Calculations on TiSi5C6 (P3m1) with PET-OMat-S (machine-learned potential) yield an E_f of -0.19 eV atom⁻¹.

Calculations on trigonal TiMo3CN3 (No. 156) with LDA yield an E_f of -1.17 eV atom⁻¹.